First-principles data

Within r²SCAN+rVV10, the reaction Ru(tmm)(CO)3 → C7H5O3Ru* + H* (by C-H scission; Ru(tmm)(CO)3 = tricarbonyl(trimethylenemethane)ruthenium) at a full inhibitor layer of (dimethylamino)trimethylsilane (bound by SiMe3(NMe2) → SiC5H14N* + ½ H2; 1.8 per nm²) on bare platinum(111) (1.67 nm² cell) (remark: not checked against measurements; the inhibitors move aside, over an unknown barrier) is found to have a transition-state energy (relative to the separated reactants) of 0.73 eV, an activation barrier (from the adsorbed state) of 1.27 eV and a shift of the transition-state energy by the inhibitor (inhibited less uninhibited surface, each at its best site) of 3.76 eV.